1. bixbyite indium(III) oxide (Ia3̄), O self-interstitial complexed with a Zr dopant on an In site (Oᵢ–Zr_In), charge 0, spin 1/2, on the In site with 6 O at a mean 2.19 Å, about C1 symmetry, nucleus: O with 1 Zr at 2.01 Å, 1 O at 2.09 Å and 1 In at 2.10 Å, part of the defect and with the most spin: DFT-HSE06 (remark: this charge is never the stable one) isotropic hyperfine interaction with the oxygen-17 nucleus -48.0 MHz, ¹⁷O anisotropic HFCC A_aniso (A∥ = A_iso + 2A_aniso) -92.0 MHz, nuclear quadrupole coupling constant of ¹⁷O -9.41 MHz, electric field gradient asymmetry parameter 0.49, spin-up minus spin-down electron count in the atom's Voronoi cell 0.573 electrons, PAW-sphere s spin population of the atom 0.010 electrons
2. dissociation of adsorbed CHCHCHCC into adsorbed CCHCHCC and H on Ir(100): rev-vdW-DF2 (remark: not checked against measurements) reaction energy E_rxn, non-interacting separate adsorbates 0.22 eV